Simulation summary

We ran RPBE on the (010) facet of Pb6S5Se (C2/m) (12.6 Å thin film) and found that its E_vac − E_CBM is 3.3 eV.
We ran DFT-PBEsol on the (100) facet of HfTiO4 (I-4m2) (3.9 Å thin film) and found that its E_vac − E_CBM is 3.5 eV.
We ran DFT (r2SCAN) on the (001) facet of Si (C2/m) (hydrogen-terminated film, 11.1 Å thick) and found that its E_vac − E_CBM is 3.8 eV.
When a two-dimensional crystal of PbS is calculated with DFT-PBEsol, the E_vac − E_CBM is 3.0 eV.